Calculated properties

ωB97M-V//PBE0-D3(BJ) predicts that the gas-phase reaction Si(NHMe)(OMe)3 → SiH(OMe)3 + HN=CH2 (remark: not checked against measurements) has a ΔrH(298 K) of 182.3 kJ mol⁻¹, a reaction free energy at 298 K and 1 bar of 133 kJ mol⁻¹, a reaction free energy at 500 K and 1 bar of 99 kJ mol⁻¹ and a reaction free energy at 700 K and 1 bar of 66 kJ mol⁻¹. PBEsol + Landauer transport predicts that the asymmetric 19.1° tilt grain boundary about [0001], (2 -3 1 0)/(1 -1 0 0) in hcp Ru (remark: the same calculation in r2SCAN missed its lab check) has a resistance–area product (RA) of 0.681 fΩ m², a mean electron reflectivity seen from the (2 -3 1 0) grain of 49.9 %, a mean electron reflectivity seen from the (1 -1 0 0) grain of 48.4 % and a Landauer–Büttiker conductance per unit area of 0.7213 ×10¹⁵ S/m². one-shot HSE06 on r2SCAN+rVV10 orbitals and geometries gives a polar o-phase (Pca21) Hf<sub>0.5</sub>Zr<sub>0.5</sub>O<sub>2</sub> (001) film with 2 layers of metal ions and vacuum on both sides (polar axis c, Hf and Zr in alternate planes, 1×2 cell, with 1 × (O²⁻ added on the positive face and O²⁻ taken off on the negative face) per 53 Å² cell, faces named by its polarization as cut) (remark: not checked against measurements; the film left that phase as it relaxed, and what it became depends on the search) a slab energy in excess of the bulk crystal divided by the total area of both surfaces of 1.080 J/m^2 and a relative energy with the bulk monoclinic (P21/c) phase set to zero of 957.6 meV per cation. r2SCAN + 3- and 4-phonon and isotope scattering gives cubic magnesium monoxide (MgO) (Fm-3m) (remark: not checked against measurements) an average phonon scattering rate at 2 THz and 300 K of 56 ns⁻¹, an average phonon scattering rate at 3 THz and 300 K of 140 ns⁻¹, an average phonon scattering rate at 4 THz and 300 K of 310 ns⁻¹, an average phonon scattering rate at 6 THz and 300 K of 340 ns⁻¹, an average phonon scattering rate at 8 THz and 300 K of 380 ns⁻¹ and an average phonon scattering rate at 12 THz and 300 K of 540 ns⁻¹. r2SCAN+rVV10//rev-vdW-DF2 gives the reaction cyclo[CH(SiH2)CHCHCHCH]* → cyclo[CH(SiH)CHCHCHCH]* + H* on Si-terminated ZrSi2(021) (axes c < a < b) (remark: the same calculation in rev-vdW-DF2 missed its lab check) an E<sub>a</sub> from the adsorbed reactant of 0.61 eV. HSE06 predicts that O_i in a-In-Ga-O (In:Ga = 1:2) (site geometry at q = 0: peroxide, O(1)–Ga 1.90, 2.05 Å, O(2)–Ga 1.97, 2.01 Å, E<sub>F</sub> = E<sub>C</sub>, ½O<sub>2</sub> reference) (remark: a learned potential made the glass; not checked against measurements, and a related check on crystals missed; one site in one model) has a formation energy of the defect in the -2 charge state of -1.42 eV. HSE06 gives substitutional N on the O site neighboring Cu in an interstitial position in α-quartz silicon(IV) oxide (charge -1, spin 1/2, about C1 symmetry, nucleus: O with 2 Si at 1.61 to 1.62 Å, 3.11 Å from the atom with the most spin) (remark: this charge is never the stable one) a site-projected net spin of p character (PAW sphere) of 0.003 electrons. ωB97M-V/C-PCM//B3LYP-D4 predicts that the aqueous cleavage of the Ge-O bond of GeF3-OSiH3 (a cluster model of SiGe's oxide) by HCl (3 further explicit waters, etchant at 1 mol/L, its parts already together, associative path) (remark: this method missed its lab check) has a largest free energy barrier at 25 °C measured from the reactants or any preceding minimum of 45.6 kJ mol⁻¹ and a log10 k (Eyring, per bond, k in s⁻¹, 25 °C, 1 M preassociated etchant) of 4.8. r2SCAN with a full core hole predicts that an O atom (neighbours Zn at 1.99 Å (which has 4 O), Zn at 1.99 Å (4 O), Ga at 2.05 Å (5 O), In at 2.10 Å (5 O)) in amorphous In-Ga-Zn oxide (In:Ga:Zn = 5:1:3) (defect-free, quenched sample 3, 1 eV broadening, energy scale calibrated to ZnO's measured peak) (remark: such values missed their lab check; a learned potential made the glass) has an O K-edge absorption threshold (taken at a cross-section of 0.25 Mb) of 531.96 eV, an absorption-weighted mean photon energy ⟨E⟩ at the O K edge from 528 to 548 eV of 538.76 eV, a 1st peak energy in O K-XANES (of 3 peaks) of 534.1 eV, a hν at the 2nd of 3 O K-edge absorption maxima of 538.1 eV and an O K-edge photoabsorption peak location (no. 3 of 3) of 543.7 eV. ωB97M-V//ωB97X-D3(BJ) gives the gas-phase dissociation InEt2 → InEt + C2H5 (remark: not checked against measurements) a bond dissociation energy at 0 K of 0.93 eV. transition-state theory on r2SCAN+rVV10 gives the reaction SiCl2(g) + Cl* → SiCl3* (insertion in a surface bond) at a surface Ge atom on Cl-terminated Ge(110) (A = 1.36 nm² per surface cell) (remark: not checked against measurements; includes the strain of a crowded layer) a decadic logarithm of the rate per available site in 1/s, from the gas phase over the barrier, at 1 Torr and 300 °C of -0.1, a decadic logarithm of the rate per available site in 1/s, from the gas phase over the barrier, at 1 Torr and 400 °C of 0.1, a decadic logarithm of the rate per available site in 1/s, from the gas phase over the barrier, at 1 Torr and 500 °C of 0.3, a log10 of the rate constant in s⁻¹ from the adsorbed state at 300 °C of 7.3, a log10 of the rate constant in s⁻¹ from the adsorbed state at 400 °C of 8.0 and a log10 of the rate constant in s⁻¹ from the adsorbed state at 500 °C of 8.4. RPBE//rev-vdW-DF2 gives CHC adsorbed on IrSi(011) with Si termination (axes b < a < c) (in-plane cell area 1.57 nm²) (remark: not checked against measurements; the surface itself rearranges; a forced packing, past saturation) an adlayer formation energy per adsorbate at 12.7/nm², with gaseous CH<sub>4</sub> and H<sub>2</sub> as reference states of 4.90 eV.